Simulation summary

crystal  case  theory  electron affinity [eV]
Al2Si2O7  (001) film, about 9 Å thick (on the ordered crystal's own axes), with Sc for the outermost Al  PW91  0.38